Calculated properties

Pt$_2$Zn (P2/m)
functional: r2SCAN
formation energy: -0.45 eV per atom

Ca$_2$MnIr$_4$Ge$_3$ (P$\bar{4}$m2)
functional: r2SCAN
formation energy: -0.68 eV per atom